Calculated properties

We ran PBEsol (partly with r2SCAN force constants) + T-matrix and Boltzmann transport on a Bi-on-Si substitution in beta-SiC (q = +1, defect density 1×10²⁰ cm⁻³, RTA at 300 K, without phonon-carrier scattering) (remark: the same calculation in r2SCAN missed its lab check on dopants that give free carriers; the defect's scattering is probably a little low; from a small supercell, whose images affect the defect strongly) and found that its frequency up to which the spectral thermal conductivity integrates to 50% of κ_lat is 6.9 THz and its cutoff phonon mean free path for 50% accumulation of κ_lat is 70 nm.